formula  theory  remark  result
NiAs2 on 3C-SiC(001)  r²SCAN with HSE06 band edges  this method failed its lab check  n-type Schottky barrier 0.61 eV; p-type Schottky barrier 1.61 eV
Ti2Pd on Ge(111)  r²SCAN with HSE06 band edges  this method failed its lab check  n-type Schottky barrier 0.52 eV; p-type Schottky barrier 0.13 eV
monolayer WSi2N4 on PdTe2  r²SCAN+rVV10 with HSE06 band edges  this method failed a lab check: a barrier's change between two contacts, against spectra  n-type Schottky barrier 1.722 eV; p-type Schottky barrier 0.972 eV
HfC on c-BN(001)  r²SCAN with HSE06 band edges  this method failed its lab check  n-type Schottky barrier 3.00 eV; p-type Schottky barrier 2.78 eV
MnPt(110) [P4/mmm]/La3TaO7(100) [Cmcm] interface  r²SCAN+rVV10 with HSE06 band edges  this method failed a lab check: a barrier's change between two metals on one substrate  n-type Schottky barrier 2.23 eV; p-type Schottky barrier 2.69 eV
Mo5Si3(110) [I4/mcm]/CdSnAs2(110) [I-42d] interface  r²SCAN+rVV10 with HSE06 band edges  this method failed a lab check: a barrier's change between two metals on one substrate  n-type Schottky barrier -0.50 eV; p-type Schottky barrier 0.70 eV
Pt3Ga on diamond(001)  r²SCAN with HSE06 band edges  this method failed its lab check  n-type Schottky barrier 4.79 eV; p-type Schottky barrier 0.51 eV
Ru(0001) [P63/mmc]/ZnPdF6(01-12) [R-3] interface  r²SCAN+rVV10 with HSE06 band edges  this method failed a lab check: a barrier's change between two metals on one substrate  n-type Schottky barrier 0.51 eV; p-type Schottky barrier 3.39 eV
Pb-ended tetragonal perovskite-type PbTiO3(100)/Pt(111) interface  r²SCAN+rVV10 with HSE06 band edges  -  n-type Schottky barrier 2.14 eV
amorphous Ge0.7Si0.3O2 deposited on GaN  r²SCAN with hybrid band edges  a learned potential made the glass; this method failed a lab check: barrier for electrons  conduction band offset (Ge0.7Si0.3O2 relative to GaN) 1.625 eV
Ta5Si3 on Si(111), with O segregated at the interface  r²SCAN with HSE06 band edges  this method failed its lab check  n-type Schottky barrier 0.63 eV; p-type Schottky barrier 0.48 eV
amorphous Tb0.6P0.4O1.9 deposited on Ge7Sn  r²SCAN with hybrid band edges  a learned potential made the glass; this method failed its lab check; 4f levels left out  conduction band offset (Tb0.6P0.4O1.9 relative to Ge7Sn) 3.927 eV; valence band offset (barrier for holes) 3.334 eV
Be(10-11) [P63/mmc]/PbTiO3(100) [P4mm] interface  r²SCAN+rVV10 with HSE06 band edges  this method failed a lab check: a barrier's change between two metals on one substrate  n-type Schottky barrier 0.33 eV; p-type Schottky barrier 2.52 eV
TiN on ZnO(10-10)  r²SCAN with HSE06 band edges  this method failed its lab check  n-type Schottky barrier -0.19 eV; p-type Schottky barrier 2.69 eV
TaNi2 on diamond(001)  r²SCAN with HSE06 band edges  this method failed its lab check  n-type Schottky barrier 4.26 eV; p-type Schottky barrier 1.04 eV
P63/mmc Ho(0001) on P-3m1 ZrSe2(0001)  r²SCAN+rVV10 with HSE06 band edges  this method failed a lab check: a barrier's change between two metals on one substrate; 4f levels left out  n-type Schottky barrier 0.15 eV; p-type Schottky barrier 0.70 eV